Computed values

Within r2SCAN, Sr3MoO6 [P1] is found to have a crystal density of 5.31 g/cc, a decomposition energy ΔE$_d$ (compound minus competing phases) of -19 meV per atom and a cohesive energy of the solid of 5.68 eV per atom.

Within r2SCAN, the zinc beryllium telluride ZnBeTe$_2$ [I$\bar{4}$2d, No. 122] is found to have a net magnetization of 0.0 Bohr magnetons per atom.

Fe2Ir3Sn [P-3m1] was studied in r2SCAN, where its largest atomic magnetic moment equals 3.35 Bohr magnetons, its J$_s$ equals 0.00 T, its magnitude of the spin polarization at the Fermi level equals 0.00 % and its E(lowest non-FM order) − E(FM) equals -61 meV per magnetic atom.

Within HSE06, calcium pyrotantalate [Imma, No. 74] is found to have a calculated band gap E$_g$ of 4.9 eV.